Calculated properties

| formula | space group | case | theory | remark | result |
|---|---|---|---|---|---|
| Sr2AgGa3 intermetallic | P-6m2 | - | MS2 | - | density of states within about 0.2 eV of the Fermi level 0.694 states/eV per atom |
| VFe3 intermetallic | Pm-3m | - | WC | doubtful | density of states within about 0.2 eV of the Fermi level 1.232 states/eV per atom; mean Fermi velocity 2.818 10⁵ m/s; spin polarisation near the Fermi level -23.33 %; largest spin moment on one atom 1.556 μB |
| tungsten titanium vanadium carbide WTi2VC4 | Pmm2 | - | r²SCAN | - | density of states within about 0.2 eV of the Fermi level 0.771 states/eV per atom |
| Mn2OsSi | Pmmm | on the lattice of Mn2FeSi | PBEsol+SOC | - | density of states within about 0.2 eV of the Fermi level 0.801 states/eV per atom; largest spin moment on one atom 2.224 μB; largest orbital moment on one atom, in size 0.036 μB |
| scandium gallium nitride Sc6Ga2N | Fm-3m | - | LDA (VWN) | - | density of states within about 0.2 eV of the Fermi level 0.845 states/eV per atom |
| titanium zirconium germanide TiZrGe | Pmm2 | - | HISS | - | density of states within about 0.2 eV of the Fermi level 0.545 states/eV per atom |
| ordered NbGa0.5Al1.5 | R-3m | at 9 GPa | PBEsol | - | density of states within about 0.2 eV of the Fermi level 0.535 states/eV per atom |
| molybdenum copper boride Mo2CuB2 | Immm | - | r²SCAN | - | density of states within about 0.2 eV of the Fermi level 0.350 states/eV per atom; Drude plasma energy (mean over directions) 4.714 eV; resistivity times mean free path, ρλ (mean over directions) 11.34 10⁻¹⁶ Ω m² |
| HfSTe | P-3m1 | - | r2SCAN+rVV10 | - | density of states within about 0.2 eV of the Fermi level 0.250 states/eV per atom |
| Hf2MnRu | Fm-3m | on the lattice of Ta2MnRu | PBEsol | - | density of states within about 0.2 eV of the Fermi level 0.775 states/eV per atom; mean Fermi velocity 4.051 10⁵ m/s; largest spin moment on one atom 0.278 μB |
| Sr2AuIn3 | Cm | - | LDA | - | density of states within about 0.2 eV of the Fermi level 0.492 states/eV per atom |
| Ir2ZrSSe5 | Cm | at 4.5 GPa | HSE06 | doubtful: the average over energy may be far from the value at the Fermi level itself, and can even change the other way | density of states within about 0.2 eV of the Fermi level 0.379 states/eV per atom |